Computed values

| Compound | System | Method | Result |
|---|---|---|---|
| gaseous Sn(acac)2 | name: bis(acetylacetonato)tin | ωB97X-D3(BJ) | shortest Sn-O distance (center to ligand) 2.134 Å; longest Sn-O distance (center to ligand) 2.272 Å; smallest O-Sn-O angle 77 degrees; largest O-Sn-O angle 147 degrees |
| gaseous SnO(OH)⁻ | singlet, anion of: hydroxooxotin | ωB97X-D3(BJ) | shortest Sn-O distance (center to ligand) 1.871 Å; longest Sn-O distance (center to ligand) 2.064 Å; O-Sn-O angle 100 degrees |